First-principles data

According to r2SCAN+U and HSE06, orthorhombic potassium chromate(V) (K₃CrO₄) in Fmm2, orthorhombic (remark: signs depend on the cell's orientation) has a piezoelectric coefficient d15 of 13.0 pC/N, a piezoelectric coefficient d24 of 18.2 pC/N, a piezoelectric coefficient d31 of 8.2 pC/N, a piezoelectric coefficient d32 of -1.8 pC/N and a piezoelectric coefficient d33 of 5.4 pC/N.